## M-phase (P21/c) HfO₂ (001) film with 6 layers of metal ions and vacuum on both sides, with 1 × (O replaced by NH) on each face per 26 Å² cell
PBEsol on r²SCAN+rVV10 geometries results
remark: not checked against measurements; sensitive to the arrangement of H
abs. face-to-face vacuum-level offset: 0.00 eV

## a free-standing (001) film of 6 cation layers cut from tetragonal (P42/nmc) Hf0.5Zr0.5O2, indexed on a 3.6 × 3.6 × 5.2 Å cell, Hf and Zr in alternate planes, with 2 HF taken up on each face per 26 Å² cell
r²SCAN on r²SCAN+rVV10 geometries results
remark: not checked against measurements; it may have no barrier to the lower form; sensitive to the arrangement of H; only metastable
abs. face-to-face vacuum-level offset: 0.00 eV

## free-standing (110) slab of cubic (Fm-3m) ZrO₂ with 8 cation layers, with 2 H2O taken up on each face per 36 Å² cell
r²SCAN on r²SCAN+rVV10 geometries results
remark: not checked against measurements; the film left that phase as it relaxed, and what it became depends on the search; sensitive to the arrangement of H
abs. face-to-face vacuum-level offset: 0.02 eV